DFT results

We ran PBEsol on HSE06 geometries on Mo_In-F_i in bixbyite In2O3 (Ia-3) (charge 0, spin 1, on the In site with 6 O at a mean 2.19 Å, about C1 symmetry, nucleus: F with 1 Mo at 2.07 Å, 2 In at 2.23 to 2.31 Å and 2 O at 2.33 to 2.37 Å, part of the defect, 2.07 Å from the atom with the most spin) (remark: in a test radical the isotropic part was over 25% off the all-electron value) and found that its ¹⁹F isotropic hyperfine interaction A_iso is 7.01 MHz and its ¹⁹F dipolar hyperfine coupling T (A∥ = A_iso + 2T) is 13.4 MHz.